crystal  symmetry  case  theory  lowest zone-center optical phonon frequency (negative if imaginary) [cm^-1]
AsBi3Se6  R3m, #160  under biaxial strain of +2% in the (0001) plane  SevenNet-0+D3(BJ) (machine-learned potential)  -62.66
lanthanum iridium germanide LaIrGe3  I4mm, #107  -  GGA-PBEsol  93.34
LaNi2 intermetallic  Fd-3m, #227  in the unit cell of LaRh2  GGA-PBEsol  74.12
TaVIr6Al4 intermetallic  I4/mmm, #139  -  SevenNet-0 (machine-learned potential)  40.32